DFT results

| compound | space group | theory | result | measured |
|---|---|---|---|---|
| LiSCN | Pnma | DFT (r2SCAN) | density 1.79 g/cm³; energy above competing phases 122 meV/atom; cohesive energy 4.68 eV/atom | - |
| NaInO2 | R-3m | DFT (r2SCAN) | density 5.70 g/cm³; energy above competing phases -171 meV/atom; cohesive energy 4.17 eV/atom | - |
| Ti2Si2O7 | C2/m | DFT (r2SCAN) | density 3.61 g/cm³; energy above competing phases 39 meV/atom; cohesive energy 6.56 eV/atom | - |
| SnIrTe | P21/c | DFT (r2SCAN) | density 10.65 g/cm³; energy above competing phases 2 meV/atom; cohesive energy 4.62 eV/atom | - |
| ZrTiMo | Imma | DFT (r2SCAN) | density 7.04 g/cm³; energy above competing phases 22 meV/atom; cohesive energy 5.40 eV/atom; states at Fermi level 1.14 per eV per atom | - |
| CuMnCl3 | R-3 | r²SCAN+U | density 3.40 g/cm³; energy above competing phases 10 meV/atom | - |
| β-Ge3N4 | P63/m | DFT (r2SCAN) | density 5.27 g/cm³; energy above competing phases -155 meV/atom; cohesive energy 4.56 eV/atom | Ge3N4 (rhombohedral, R-3): density = 5.25 g/cm³ (pycnometry) |
| Sb2Te2S | R-3m | r²SCAN+rVV10 | density 5.88 g/cm³; energy above competing phases 2 meV/atom; cohesive energy 2.92 eV/atom | - |